We ran rev-vdW-DF2 on splitting of chemisorbed SiBr$_{2}$Cl into adsorbed SiBr$_{2}$ and a chlorine adatom on Si-terminated Mo$_{3}$Si(110) (remark: not checked against measurements) and found that its reaction energy with each species adsorbed separately is 0.18 eV.